Computed values

* silicon contacted by amorphous Hf₀.₅₀Si₀.₅₀ (sample 1) with B in place of Si at site 2 of plane 4 (4 neighboring Si atoms): r2SCAN (our DFT code, on VASP's structure, spin orbit: False) E_seg (bulk → site) -0.37 eV, electron barrier height shift 0.840 eV
* Al for Si in the film (site 4, with 6 Ti and 2 Si as neighbours) at a contact of amorphous Ti0.50Si0.50 on Si, sample 15: HSE06 + spin-orbit coupling E_seg (bulk → site) -1.22 eV, electron barrier height shift -0.162 eV